{"formula": "amorphous Ga-Zn-O with Ga:Zn = 2:1", "case": "48 Ga atoms, pristine, quenched model 1", "xc": "r2SCAN with semicore states", "remark": "such values missed their lab check; a learned potential made the glass", "mean size of the quadrupole coupling C_Q of ⁷¹Ga (over all) [MHz]": 16.4, "mean size of the quadrupole coupling C_Q of ⁷¹Ga (over the 37 bonded to 4 O) [MHz]": 16.8, "mean size of the quadrupole coupling C_Q of ⁷¹Ga (over the 11 bonded to 5 O) [MHz]": 15.2}
{"formula": "amorphous Ga-Zn oxide (Ga:Zn = 1:5)", "case": "12 Ga atoms, defect-free, quenched sample 1", "xc": "r²SCAN", "remark": "such values missed their lab check; a learned potential made the glass", "mean size of the quadrupole coupling C_Q of ⁷¹Ga (over all) [MHz]": 17.0, "mean size of the quadrupole coupling C_Q of ⁷¹Ga (over the 11 bonded to 4 O) [MHz]": 17.8}
{"formula": "a-InGaZnO4 model prepared by cooling at 270 K/ps", "case": "24 Ga atoms, pristine, quenched model 1", "xc": "r2SCAN with semicore states", "remark": "such values missed their lab check; a learned potential made the glass", "mean size of the quadrupole coupling C_Q of ⁷¹Ga (over all) [MHz]": 18.0, "mean size of the quadrupole coupling C_Q of ⁷¹Ga (over the 18 bonded to 4 O) [MHz]": 19.8, "mean size of the quadrupole coupling C_Q of ⁷¹Ga (over the 5 bonded to 5 O) [MHz]": 13.8}
{"formula": "amorphous-phase Ga2O3", "case": "72 Ga atoms, pristine, quenched model 4", "xc": "HSE06 on r2SCAN geometries", "remark": "such values missed their lab check; a learned potential made the glass", "mean size of the quadrupole coupling C_Q of ⁷¹Ga (over all) [MHz]": 16.6, "mean size of the quadrupole coupling C_Q of ⁷¹Ga (over the 34 bonded to 4 O) [MHz]": 16.6, "mean size of the quadrupole coupling C_Q of ⁷¹Ga (over the 33 bonded to 5 O) [MHz]": 16.7, "mean size of the quadrupole coupling C_Q of ⁷¹Ga (over the 5 bonded to 6 O) [MHz]": 15.7}
{"formula": "amorphous In-Ga-O with In:Ga = 1:2", "case": "48 Ga atoms, pristine, quenched model 2", "xc": "LAK on r2SCAN geometries", "remark": "such values missed their lab check; a learned potential made the glass", "mean size of the quadrupole coupling C_Q of ⁷¹Ga (over all) [MHz]": 16.9, "mean size of the quadrupole coupling C_Q of ⁷¹Ga (over the 29 bonded to 4 O) [MHz]": 17.0, "mean size of the quadrupole coupling C_Q of ⁷¹Ga (over the 14 bonded to 5 O) [MHz]": 14.7, "mean size of the quadrupole coupling C_Q of ⁷¹Ga (over the 5 bonded to 6 O) [MHz]": 22.4}
{"formula": "amorphous indium gallium zinc oxide with an atomic ratio of In:Ga:Zn = 3:1:2", "case": "12 Ga atoms, pristine, quenched model 4", "xc": "r2SCAN with semicore states", "remark": "such values missed their lab check; a learned potential made the glass", "mean size of the quadrupole coupling C_Q of ⁷¹Ga (over all) [MHz]": 17.8, "mean size of the quadrupole coupling C_Q of ⁷¹Ga (over the 9 bonded to 4 O) [MHz]": 16.8, "mean size of the quadrupole coupling C_Q of ⁷¹Ga (over the 3 bonded to 5 O) [MHz]": 20.6}
{"formula": "amorphous indium gallium zinc oxide with an atomic ratio of In:Ga:Zn = 1:1:2", "case": "18 Ga atoms, pristine, quenched model 2", "xc": "HSE06 on r2SCAN geometries", "remark": "such values missed their lab check; a learned potential made the glass", "mean size of the quadrupole coupling C_Q of ⁷¹Ga (over all) [MHz]": 16.1, "mean size of the quadrupole coupling C_Q of ⁷¹Ga (over the 16 bonded to 4 O) [MHz]": 16.9}
{"formula": "amorphous In-Ga-Zn oxide (In:Ga:Zn = 4:2:3)", "case": "16 Ga atoms, defect-free, quenched sample 4", "xc": "HSE06 on r2SCAN geometries", "remark": "such values missed their lab check; a learned potential made the glass", "mean size of the quadrupole coupling C_Q of ⁷¹Ga (over all) [MHz]": 18.3, "mean size of the quadrupole coupling C_Q of ⁷¹Ga (over the 11 bonded to 4 O) [MHz]": 20.7, "mean size of the quadrupole coupling C_Q of ⁷¹Ga (over the 5 bonded to 5 O) [MHz]": 13.1}
{"formula": "amorphous indium gallium zinc oxide with an atomic ratio of In:Ga:Zn = 1:3:2", "case": "36 Ga atoms, pristine, quenched model 3", "xc": "LAK on r2SCAN geometries", "remark": "such values missed their lab check; a learned potential made the glass", "mean size of the quadrupole coupling C_Q of ⁷¹Ga (over all) [MHz]": 18.0, "mean size of the quadrupole coupling C_Q of ⁷¹Ga (over the 22 bonded to 4 O) [MHz]": 18.8, "mean size of the quadrupole coupling C_Q of ⁷¹Ga (over the 14 bonded to 5 O) [MHz]": 16.8}
{"formula": "amorphous indium gallium zinc oxide with an atomic ratio of In:Ga:Zn = 10:1:1", "case": "6 Ga atoms, pristine, quenched model 1", "xc": "r2SCAN with semicore states", "remark": "such values missed their lab check; a learned potential made the glass", "mean size of the quadrupole coupling C_Q of ⁷¹Ga (over all) [MHz]": 18.3, "mean size of the quadrupole coupling C_Q of ⁷¹Ga (over the 5 bonded to 4 O) [MHz]": 17.3}
{"formula": "amorphous indium gallium zinc oxide with an atomic ratio of In:Ga:Zn = 2:1:1", "case": "18 Ga atoms, pristine, quenched model 3", "xc": "HSE06 on r2SCAN geometries", "remark": "such values missed their lab check; a learned potential made the glass", "mean size of the quadrupole coupling C_Q of ⁷¹Ga (over all) [MHz]": 15.9, "mean size of the quadrupole coupling C_Q of ⁷¹Ga (over the 12 bonded to 4 O) [MHz]": 16.6, "mean size of the quadrupole coupling C_Q of ⁷¹Ga (over the 5 bonded to 5 O) [MHz]": 15.2}
{"formula": "amorphous In-Ga oxide (In:Ga = 3:1)", "case": "18 Ga atoms, defect-free, quenched sample 4", "xc": "HSE06 on r2SCAN geometries", "remark": "such values missed their lab check; a learned potential made the glass", "mean size of the quadrupole coupling C_Q of ⁷¹Ga (over all) [MHz]": 15.8, "mean size of the quadrupole coupling C_Q of ⁷¹Ga (over the 10 bonded to 4 O) [MHz]": 15.7, "mean size of the quadrupole coupling C_Q of ⁷¹Ga (over the 7 bonded to 5 O) [MHz]": 16.8}
{"formula": "amorphous indium gallium zinc oxide with an atomic ratio of In:Ga:Zn = 2:1:2", "case": "14 Ga atoms, pristine, quenched model 2", "xc": "r2SCAN with semicore states", "remark": "such values missed their lab check; a learned potential made the glass", "mean size of the quadrupole coupling C_Q of ⁷¹Ga (over all) [MHz]": 18.7, "mean size of the quadrupole coupling C_Q of ⁷¹Ga (over the 7 bonded to 4 O) [MHz]": 16.9, "mean size of the quadrupole coupling C_Q of ⁷¹Ga (over the 7 bonded to 5 O) [MHz]": 20.5}
{"formula": "amorphous indium gallium zinc oxide with an atomic ratio of In:Ga:Zn = 2:3:1", "case": "36 Ga atoms, pristine, quenched model 2", "xc": "r²SCAN", "remark": "such values missed their lab check; a learned potential made the glass", "mean size of the quadrupole coupling C_Q of ⁷¹Ga (over all) [MHz]": 16.2, "mean size of the quadrupole coupling C_Q of ⁷¹Ga (over the 23 bonded to 4 O) [MHz]": 17.0, "mean size of the quadrupole coupling C_Q of ⁷¹Ga (over the 12 bonded to 5 O) [MHz]": 15.2}
{"formula": "amorphous indium gallium zinc oxide with an atomic ratio of In:Ga:Zn = 2:1:3", "case": "12 Ga atoms, pristine, quenched model 2", "xc": "HSE06 on r2SCAN geometries", "remark": "such values missed their lab check; a learned potential made the glass", "mean size of the quadrupole coupling C_Q of ⁷¹Ga (over all) [MHz]": 14.3, "mean size of the quadrupole coupling C_Q of ⁷¹Ga (over the 9 bonded to 4 O) [MHz]": 12.8, "mean size of the quadrupole coupling C_Q of ⁷¹Ga (over the 3 bonded to 5 O) [MHz]": 18.9}
{"formula": "amorphous indium gallium zinc oxide with an atomic ratio of In:Ga:Zn = 5:1:6", "case": "6 Ga atoms, pristine, quenched model 4", "xc": "HSE06 on r2SCAN geometries", "remark": "such values missed their lab check; a learned potential made the glass", "mean size of the quadrupole coupling C_Q of ⁷¹Ga (over all) [MHz]": 16.5, "mean size of the quadrupole coupling C_Q of ⁷¹Ga (over the 5 bonded to 4 O) [MHz]": 17.7}
{"formula": "amorphous In-Ga oxide (In:Ga = 1:5)", "case": "60 Ga atoms, defect-free, quenched sample 1", "xc": "HSE06 on r2SCAN geometries", "remark": "such values missed their lab check; a learned potential made the glass", "mean size of the quadrupole coupling C_Q of ⁷¹Ga (over all) [MHz]": 16.8, "mean size of the quadrupole coupling C_Q of ⁷¹Ga (over the 31 bonded to 4 O) [MHz]": 17.2, "mean size of the quadrupole coupling C_Q of ⁷¹Ga (over the 25 bonded to 5 O) [MHz]": 17.2, "mean size of the quadrupole coupling C_Q of ⁷¹Ga (over the 4 bonded to 6 O) [MHz]": 11.7}
{"formula": "amorphous indium gallium zinc oxide with an atomic ratio of In:Ga:Zn = 1:1:4", "case": "12 Ga atoms, pristine, quenched model 3", "xc": "r²SCAN", "remark": "such values missed their lab check; a learned potential made the glass", "mean size of the quadrupole coupling C_Q of ⁷¹Ga (over all) [MHz]": 13.8, "mean size of the quadrupole coupling C_Q of ⁷¹Ga (over the 10 bonded to 4 O) [MHz]": 12.8}
{"formula": "amorphous In-Ga-O with In:Ga = 1:1", "case": "36 Ga atoms, pristine, quenched model 4", "xc": "HSE06 on r2SCAN geometries", "remark": "such values missed their lab check; a learned potential made the glass", "mean size of the quadrupole coupling C_Q of ⁷¹Ga (over all) [MHz]": 15.9, "mean size of the quadrupole coupling C_Q of ⁷¹Ga (over the 27 bonded to 4 O) [MHz]": 15.5, "mean size of the quadrupole coupling C_Q of ⁷¹Ga (over the 8 bonded to 5 O) [MHz]": 17.0}
{"formula": "amorphous indium gallium zinc oxide with an atomic ratio of In:Ga:Zn = 1:4:1", "case": "48 Ga atoms, pristine, quenched model 1", "xc": "r²SCAN", "remark": "such values missed their lab check; a learned potential made the glass", "mean size of the quadrupole coupling C_Q of ⁷¹Ga (over all) [MHz]": 16.0, "mean size of the quadrupole coupling C_Q of ⁷¹Ga (over the 30 bonded to 4 O) [MHz]": 15.6, "mean size of the quadrupole coupling C_Q of ⁷¹Ga (over the 15 bonded to 5 O) [MHz]": 17.8, "mean size of the quadrupole coupling C_Q of ⁷¹Ga (over the 3 bonded to 6 O) [MHz]": 10.8}
{"formula": "amorphous In-Ga-Zn oxide (In:Ga:Zn = 5:1:3)", "case": "8 Ga atoms, defect-free, quenched sample 4", "xc": "LAK on r2SCAN geometries", "remark": "such values missed their lab check; a learned potential made the glass", "mean size of the quadrupole coupling C_Q of ⁷¹Ga (over all) [MHz]": 14.8, "mean size of the quadrupole coupling C_Q of ⁷¹Ga (over the 6 bonded to 4 O) [MHz]": 14.8}
{"formula": "amorphous Ga-Zn oxide (Ga:Zn = 1:2)", "case": "24 Ga atoms, defect-free, quenched sample 1", "xc": "HSE06 on r2SCAN geometries", "remark": "such values missed their lab check; a learned potential made the glass", "mean size of the quadrupole coupling C_Q of ⁷¹Ga (over all) [MHz]": 15.4, "mean size of the quadrupole coupling C_Q of ⁷¹Ga (over the 21 bonded to 4 O) [MHz]": 15.4, "mean size of the quadrupole coupling C_Q of ⁷¹Ga (over the 3 bonded to 5 O) [MHz]": 15.5}
{"formula": "amorphous In-Ga-Zn oxide (In:Ga:Zn = 2:2:1)", "case": "28 Ga atoms, defect-free, quenched sample 5", "xc": "r²SCAN", "remark": "such values missed their lab check; a learned potential made the glass", "mean size of the quadrupole coupling C_Q of ⁷¹Ga (over all) [MHz]": 15.7, "mean size of the quadrupole coupling C_Q of ⁷¹Ga (over the 14 bonded to 4 O) [MHz]": 16.9, "mean size of the quadrupole coupling C_Q of ⁷¹Ga (over the 12 bonded to 5 O) [MHz]": 13.4}
{"formula": "amorphous indium gallium zinc oxide with an atomic ratio of In:Ga:Zn = 3:1:1", "case": "14 Ga atoms, pristine, quenched model 1", "xc": "LAK on r2SCAN geometries", "remark": "such values missed their lab check; a learned potential made the glass", "mean size of the quadrupole coupling C_Q of ⁷¹Ga (over all) [MHz]": 17.1, "mean size of the quadrupole coupling C_Q of ⁷¹Ga (over the 6 bonded to 4 O) [MHz]": 16.2, "mean size of the quadrupole coupling C_Q of ⁷¹Ga (over the 7 bonded to 5 O) [MHz]": 16.7}